| compound | symmetry | case | theory | remark | result |
|---|---|---|---|---|---|
| short-circuited SrMoO₃(001)/wurtzite AlN(0001)/SrMoO₃(001) capacitor with SrO-terminated electrodes | - | 8 cation planes thick, cubic perovskite SrMoO3 strained to fit the film, single domain | r²SCAN+rVV10 | not checked against measurements; an electrode reconstructed; an interface reacted | P⊥(mid-film)/P⊥(bulk) 91 % |
| CoSi₂ (cobalt disilicide) | - | B-steps, running along a close-packed direction with triangular microfacets, on the (111) surface, CaF₂ structure, non-reconstructed, from vicinal (331) with monolayer steps separated by 7.6 Å terraces, complete Si–Co–Si sandwich on top, step-edge termination with the third lowest PBEsol energy midway between the Si-rich and Co-rich limits, fewest neighbors on Co (4), 1 fewer Si per edge repeat than bulk and terraces account for, evaluated for the Si having 8 neighbors out to 2.76 Å | DFT (PBEsol) | - | outward displacement from the bulk position normal to the vicinal surface -0.10 Å; average relative bond-length change Δd/d_bulk -1.9 % |
| H-transfer step from adsorbed CH₃NHCH₂ to the Co(0001) surface, CH₃NHCH₂* → CH₃NHCH* + H* | - | - | optB88-vdW//rev-vdW-DF2 | not checked against measurements | reaction energy relative to isolated adsorbed species, without coadsorbate interactions -0.03 eV |
| wz-ZnO with 6.25% of the O sites vacant and no compensating defects | - | supercell of Zn₄₈O₄₅, σij = 0 for all components | r²SCAN+rVV10 | not checked against measurements | lattice constant a 3.194 Å; cell length c 5.135 Å |
| clean (0001) surface of ruthenium | - | reaction Ru(tmm)(CO)3 → Ru(tmm)(CO)2* + CO* (Ru(tmm)(CO)3 = tricarbonyl(trimethylenemethane)ruthenium) at a full inhibitor layer of methanesulfonic acid (bound by MeSO3H → CH3SO3* + ½ H2; 5.7 per nm²), A = 1.57 nm² per cell | r²SCAN+rVV10 | not checked against measurements; a structure isn't fully relaxed; an inhibitor lifts off the surface, over an unknown barrier; from a constrained structure, not a true saddle; includes a rearrangement of the surface; the inhibitors move aside, over an unknown barrier | TS energy relative to separated reactants 4.51 eV; surface reaction barrier starting from the adsorbed state 4.92 eV; ΔETS, inhibited minus uninhibited surface, each at its best site 8.45 eV |
| polar Pca2₁ phase of HfO₂ with 6.25 cat.% Ti | - | film orientation (001), +2% biaxial strain, Hf₃₀Ti₂O₆₄ simulation cell, one quasi-random structure | r²SCAN+rVV10 | - | mean BEC of Ti 5.22 e; mean BEC of Hf 5.23 e; mean BEC of O -2.61 e |
| reaction Rh(acac)3(g) + 57/2 O3(g) → Rh(s) + 9 CO2(g) + 6 CO(g) + 57/2 O2(g) + 21/2 H2O(g) | - | acac: acetylacetonate | optB88-vdW//rev-vdW-DF2 | this method missed its lab check, putting depositions too far uphill | electronic reaction energy ΔEr -90.34 eV; reaction free energy at 200 °C with each gas at 1 bar -107.89 eV; reaction free energy at 300 °C with each gas at 1 bar -111.53 eV; reaction free energy at 400 °C with each gas at 1 bar -115.09 eV |
| gas-phase dissociative electron attachment e⁻ + Au(CNMe) → Au⁻ + CNMe | - | CNMe: methyl isocyanide | PBE0-D3(BJ)//ωB97X-D3(BJ) | not checked against measurements | thermochemical reaction threshold ΔE(0 K) -1.00 eV |
| SiHI(ads) → SiH(ads) + I(ads) on Si-terminated PtSi(011) (axes b < a < c) | - | - | RPBE//rev-vdW-DF2 | not checked against measurements | reaction energy relative to isolated adsorbed species, without coadsorbate interactions -0.40 eV |
| ordered PbZr₀.₅Ti₀.₅O₃ | R3m | Cr substitutional on Zr (Cr_Zr), at the chemical-potential limit giving the lowest formation energy, Δμ(Cr) = -3.9 eV, Δμ(Zr) = -8.27 eV (elemental references) | r²SCAN with HSE06 band edges | not checked against measurements | formation energy at the VBM for charge state +2 -2.01 eV; formation energy at the VBM for charge state +1 -0.83 eV; formation energy at the VBM for charge state 0 0.41 eV; formation energy at the VBM for charge state -1 1.76 eV |
| gas-phase dissociative ionization e⁻ + SiMe2(NC4H8) → SiMe2 + NC4H8⁺ (rearranged) + 2 e⁻ | - | ligand: pyrrolidino | r²SCAN-D4//ωB97X-D3(BJ) | not checked against measurements | thermochemical reaction threshold ΔE(0 K) 8.33 eV |
| an extra In atom in silicon-rich hydrogenated amorphous silicon nitride (SiN:H) with 13% H | - | charge +3, Fermi level at mid-gap, mean over cells' lowest sites | r²SCAN+rVV10 on r²SCAN geometries | not checked against measurements; the glass is a bond-switching model | solution energy relative to bulk In 4.36 eV; insertion energy relative to an isolated In atom 1.72 eV |